First-principles data

When the etch step *HfF + HF(g) → *HfF-F + H (on 1 O) (HF splitting its H-F bond; once the site has reacted with 1 HF) on clean m-HfO2(-111) (1.31 nm² surface cell) is calculated with r2SCAN+rVV10 (remark: the saddle covers only a later part of the step), the interatomic Hf-F distance in the activated complex (bond made by the reaction) is 2.70 angstrom, the r(F-H) at the TS, bond broken is 1.91 angstrom and the lower bound on the imaginary frequency of the transition state is 85 cm-1.